{"compound": "orthorhombic Li2CPN", "space_group": "Fmm2", "method": "DFT (PBEsol)", "energy of mixing ΔE_mix (reference states: Li2CN2 and Li2CP2, both in space group I4/mmm) [meV per atom]": 61.44}